Calculated properties

LaYCo2 in Pmc21; r2SCAN + spin-orbit coupling; m_orb(La) for M ∥ c: -0.012 Bohr magnetons; m_orb(Y) for M ∥ c: -0.009 Bohr magnetons; La orbital moment for magnetization along the a axis: -0.012 Bohr magnetons; Y orbital moment for magnetization along the a axis: -0.006 Bohr magnetons